compound, symmetry, case, method, remark, result
orthorhombic CdCsPbRb, No. 40, -, TPSS, doubtful: it includes the strain energy of another functional's geometry, enthalpy of formation -0.11 eV/atom
trigonal ordered Hf0.5Zr0.5SeTe, No. 156, "Nb_Zr (site 1 of 2), site fraction 1/6", HSE06+D3(BJ), -, "near-Fermi-level density of states (DOS, window half-width ≈ 0.4 eV) 0.243 states/eV per atom"
Pd2SeS, P42, -, HSEsol, -, calculated bandgap 0.49 eV
TaNb2C3, P4/nmm, "(100) surface, 9.4 Å film", DFT-HSE06, -, "near-Fermi-level density of states (DOS, window half-width ≈ 0.2 eV) 0.240 states/eV per atom"